| Formula | Space group | System | Theory | Remark | Energy of formation [eV] | measured |
|---|---|---|---|---|---|---|
| trigonal Pd$_{2}$Si (dipalladium silicide) | P31m | neutral Vac$_\text{Si}$ (site 2 of 2), Pd-rich limit, 27-atom supercell | LDA | doubtful: it includes the strain energy of another functional's geometry | 1.52 | - |
| Hf | Fm-3m | neutral Hf vacancy, 27-atom cell, from the pure elements | PET-OMat-S (machine-learned potential) | - | 1.52 | Hf (α (hcp), P63/mmc): vacancy formation energy = 2.45 eV |
| rhombohedral ordered Al$_{1.5}$Ga$_{0.5}$O$_{3}$ | R3 | neutral Vac$_\text{O}$ (site 1 of 2), 40-atom host supercell, chemical potentials taken from the elemental phases | MACE-MPA-0 (machine-learned potential) | - | 7.46 | - |
| tetragonal Sc$_{3}$InAl$_{2}$N$_{6}$ | P4mm | neutral N$_\text{i}$, 48-atom host supercell, chemical potentials taken from the elemental phases | PBE | - | 5.78 | - |
| InCl | Cmcm | neutral In vacancy, 24-atom cell, In-rich | r2SCAN | - | 0.93 | - |
| monoclinic Sn$_{2}$GeSiO$_{8}$ | C2/m | neutral Si$_\text{Sn}$, 36-atom host supercell, chemical potentials taken from the elemental phases | MACE-MPA-0 (machine-learned potential) | - | -2.39 | - |
| hexagonal HfTaN$_{2}$ | P-6m2 | neutral Vac$_\text{N}$, 36-atom host supercell, chemical potentials taken from the elemental phases | PET-OMAD-S (machine-learned potential) | - | 2.74 | - |
| trigonal Ge$_{2}$InSbTe$_{5}$ | P3m1 | neutral Sb$_\text{Te}$ (site 5 of 5), 36-atom host supercell, chemical potentials taken from the elemental phases | MACE-MPA-0 (machine-learned potential) | doubtful: it includes the strain energy of another functional's geometry | 0.72 | - |